Simulation summary

CH3CH2CH on Al-terminated Ni2Al3(10-11) by RPBE//rev-vdW-DF2 (remark: the same calculation in rev-vdW-DF2 missed its lab check) -> formation energy (against CH4(g) and H2(g)) 2.19 eV
O vacancy near the interface between amorphous Al2O3 and monolayer WSe2, Al2O3 on top, 1.7 Å into the amorphous Al2O3 from interface 1, at a site bonded to 3 Al, Fermi level at the VBM of monolayer WSe2, against O2 molecules by HISS (remark: one site in one model; not converged with the cell's size; a lower structure may be missing; not checked against measurements) -> formation energy (charge +2) 5.12 eV
Al-site Si near the a-Al2O3/a-SiO2 interface, 0.1 Å into the amorphous Al2O3 from interface 2, at a site bonded to 4 O, Fermi level at the VBM of amorphous Al2O3, against Si and fcc Al by HISS (remark: one site in one model; a hybrid's energy for a metal is a doubtful reference; not checked against measurements) -> formation energy (charge +1) -2.97 eV, formation energy (charge 0) 3.46 eV
SiHI2(ads) on NbSi2(10-12) (Si-term., 3.9 N(CH3)2/nm² preadsorbed), 1.53 nm² cell by optB88-vdW//rev-vdW-DF2 (remark: the same calculation in rev-vdW-DF2 missed its lab check on clean surfaces; the surface itself rearranges; a bond is so stretched that an adsorbate may be little more than its pieces; the layer rearranges into a higher form than its reference, and a lower one may exist; an adsorbed state may be short-lived) -> formation energy (against HI(g), SiH4(g) and H2(g)) -1.97 eV, change in adsorption energy from the clean surface (positive if weaker) 0.64 eV